DFT results

[PET-OMat-S (machine-learned potential)] CoNiW2P4 (P-3m1): formation energy = -0.48 eV/atom
[PET-OMAD-S (machine-learned potential)] PtPdTi₂ (C2/m, no. 12): formation energy = -0.77 eV/atom